Computed values

| formula | space group | case | theory | remark | result |
|---|---|---|---|---|---|
| Al3Ni2 | P-3m1 | vacancy-mediated potassium diffusion, substitutional on the Al site, paired with V_Al | RPBE on r2SCAN geometries | not checked against measurements; an upper bound; activation energies built on it missed their lab check | migration barrier (within the (001) plane) 3.26 eV; upper bound on the migration barrier (in all three dimensions) 3.90 eV |
| HfB2 (hafnium diboride) | P6/mmm | chromium diffusing interstitially | PBEsol on r2SCAN geometries | not checked against measurements | migration barrier (within the (001) plane) 1.25 eV; migration barrier (in all three dimensions) 1.49 eV; energy of the true interstitial above the lowest form, where it takes a host atom's site 0.67 eV; migration barrier as a true interstitial, never resting on a host atom's site 0.58 eV |
| Pd2Si (dipalladium silicide) | P-62m | vacancy-mediated copper diffusion, substitutional on the Pd site, paired with V_Pd | optB86b-vdW on r2SCAN geometries | not checked against measurements; activation energies built on it missed their lab check | migration barrier (along [001]) 0.94 eV; upper bound on the migration barrier (in all three dimensions) 1.04 eV; top of the highest hop in which the guest moves (above the lowest guest-vacancy pair) 0.84 eV |
| diffusion of the pair of substitutional S and a vacancy on Si sites along the (101) twin boundary in C54 TiSi2 | - | in the a<b<c setting | RPBE | not checked against measurements | migration barrier (along [010]) 2.06 eV; migration barrier (along [-101]) 2.02 eV; migration barrier in the easiest direction minus the bulk's 1.14 eV; migration barrier in the easiest direction minus the bulk's, plus the segregation energy -0.03 eV |
| diffusion of the pair of substitutional P and a vacancy on Al sites along the (112)[1-10] symmetric tilt grain boundary in θ-CuAl2 | - | - | RPBE | not checked against measurements; a path might leave an antisite behind; a lower path may exist | migration barrier (along [1-10]) 1.25 eV; migration barrier in the easiest direction minus the bulk's 0.24 eV; migration barrier in the easiest direction minus the bulk's, plus the segregation energy -0.64 eV |
| c-boron nitride | - | nickel diffusing interstitially, path: the lowest for long-range travel, charge 0 | hybrid DFT (HSE06) | not checked against measurements | migration barrier 1.22 eV; migration volume (positive if pressure raises the barrier) -0.3 Å³; slope of the migration barrier with tensile biaxial strain in the (001) plane (minimum over orientations) 5 meV/%; slope of the migration barrier with tensile biaxial strain in the (001) plane (maximum over orientations) 16 meV/%; slope of the migration barrier with tensile strain under uniaxial stress along [110] (minimum over orientations) -147 meV/%; slope of the migration barrier with tensile strain under uniaxial stress along [110] (maximum over orientations) 151 meV/% |
| HfSiO4 (hafnium orthosilicate) | I41/amd | vacancy-assisted diffusion of substitutional carbon on oxygen sites, path: the lowest for long-range travel along one line, charge -2 | hybrid DFT (HSE06) | not checked against measurements | migration barrier 3.95 eV |
| diffusion of the interstitial N along the coincidence interface of Al3Sc(111) with two sheets of graphene | - | commensurate 3:16 surface cells, θ = 30°, ε(graphene) = 1.8%, 1.8% | r2SCAN+rVV10 | the same calculation in r2SCAN missed its lab check; an idealized interface | migration barrier (along [10-1]) 0.94 eV; migration barrier (along [-12-1]) 0.94 eV; migration barrier in the easiest direction minus the bulk's -0.15 eV; migration barrier in the easiest direction minus the bulk's, plus the segregation energy -0.77 eV |
| Ti (titanium) | P63/mmc | vacancy-mediated bismuth diffusion, substitutional on the Ti site, paired with V_Ti | PBEsol on r2SCAN geometries | not checked against measurements | migration barrier (within the (001) plane) 0.60 eV; upper bound on the migration barrier (in all three dimensions) 0.69 eV; top of the highest hop in which the guest moves (above the lowest guest-vacancy pair) 0.38 eV; solute-vacancy binding energy (positive if they attract) 0.37 eV |
| TiC (titanium monocarbide) | Fm-3m | vacancy-mediated yttrium diffusion, substitutional on the Ti site, paired with V_Ti | PBEsol on r2SCAN geometries | not checked against measurements; an upper bound; a lower path may be missing; activation energies built on it missed their lab check | migration barrier (in all three dimensions) 5.67 eV; top of the highest hop in which the guest moves (above the lowest guest-vacancy pair) 5.67 eV |
| AlTi2N | P63/mmc | vacancy-mediated iron diffusion, substitutional on the Al site, paired with V_Al | RPBE on r2SCAN geometries | not checked against measurements; activation energies built on it missed their lab check | migration barrier (within the (001) plane) 0.75 eV; top of the highest hop in which the guest moves (above the lowest guest-vacancy pair) 0.64 eV |
| diffusion of the pair of substitutional Cl and a vacancy on Ru sites along the Σ7 (321)[-111] symmetric tilt grain boundary in CsCl-type RuAl | - | - | RPBE | not checked against measurements | migration barrier (along [-111]) 2.72 eV; migration barrier (along [1-45]) 2.72 eV; migration barrier in the easiest direction minus the bulk's 0.57 eV; migration barrier in the easiest direction minus the bulk's, plus the segregation energy -1.55 eV |